Simulation summary

crystal & case & functional & remark & Si 2p XPS chemical shift from the mean binding energy in the defect-free 4H-SiC interior [eV] \\
\hline
SiO$_2$/4H-SiC(1$\bar{1}$00) stack & Si atom (bonded to 3 C at 1.85 to 1.92 Å; 1.9 Å from the defect's centre; 5.6 Å into the 4H-SiC from the interface) at a C vacancy (charge 0; 5.6 Å into the 4H-SiC from the interface) in a stack & HSE06 ΔSCF & atoms' shifts narrowly missed their lab check; one small model of the interface; the frozen core made Si's shifts 12% too large in test molecules & -0.54 \\